Simulation summary

HSE06 hybrid DFT run on h-BN in P63/mmc, Al on B's site next to O on N's site, at the measured lattice, charge 0, spin 1/2, about Cs symmetry, nucleus: B with 3 N at 1.47 to 1.51 Å, with the most spin finished: quadrupole coupling eQVzz/h of ¹¹B = 1.72 MHz, field-gradient asymmetry η = 0.41, net spin on the atom (in its Voronoi cell) = 0.289 electrons, net s spin on the atom (in its PAW sphere) = 0.010 electrons, net p spin on the atom (in its PAW sphere) = 0.115 electrons